Calculations on PtPdSi2 [Pmc21] with MACE-MPA-0 (machine-learned potential) yield a formation energy from the elements of -0.6 eV atom⁻¹.